DFT results

[DFT-LDA] Al6As5Sb (C222) (remark: doubtful: it includes the strain energy of another functional's geometry): energy of formation = -0.4 eV per atom
[GGA-PBEsol] ordered In0.4Al0.6Sb (I-4m2): energy of formation = -0.1 eV per atom
[SCAN] ZrTiSi (P4/nmm) (remark: doubtful: it includes the strain energy of another functional's geometry): energy of formation = -0.8 eV per atom
[WC] TaPd2Ga (P4/mmm): energy of formation = -0.5 eV per atom